Computed values

Task: estimate the PBE result for a (001)-oriented NiPt<sub>3</sub>Fe<sub>2</sub> surface (space group P2/m) (t<sub>film</sub> = 6.6 Å).
Answer: magnetic moment 1.36 μB/atom

Task: estimate the optB88-vdW result for Hf<sub>3</sub>C<sub>2</sub>N (space group I4/mmm).
Answer: density of states within about 0.4 eV of the Fermi level 0.195 states/eV per atom

Task: estimate the LDA result for the N<sub>C</sub> defect in SiC (space group I-4m2) (+1% biaxial strain in the (001) plane, 1/16 doping) (remark: doubtful: it includes the strain energy of another functional's geometry).
Answer: substitution energy -1.53 eV

Task: estimate the PBE0 result for a (11-20)-oriented Ga<sub>3</sub>InSb<sub>4</sub> surface (space group R3m) (t<sub>film</sub> = 11.2 Å).
Answer: ionization potential 5.18 eV